Calculated properties

- Co3CuAl4(1 1 0) slab [No. 123]: r²SCAN work function 4.73 eV
- Ba24Sr11LuO36 [Pmmm]: r²SCAN0 energy of formation -2.80 eV/atom
- LaMnNi4 [No. 187]: r²SCAN bulk modulus 127 GPa
- Mn4Ni8Ga3Ge [No. 166]: r²SCAN energy of formation -0.36 eV/atom
- CdGeBi2 [I-42d]: r²SCAN+rVV10 (remark: with most of the surface rearranged) elongation of the equilibrium shape 1, flatness of the equilibrium shape 1.07, share of the equilibrium shape on its main form of face 32 %, mean surface energy of the equilibrium shape 0.46 J/m², formation energy of a 5 nm particle 0.290 eV per atom, sphericity of the equilibrium shape 0.97
- BiCd2AlO6 [No. 14]: HSE06 theoretical least direct gap 2.07 eV
- Zn2AsN3 [No. 36]: DD-RSH-CAM with spin-orbit coupling theoretical excess of the least direct gap over the band gap by DD-RSH-CAM 0.10 eV
- Lu16Bi15IrO48 [No. 146]: r²SCAN net moment 0.00 μB/atom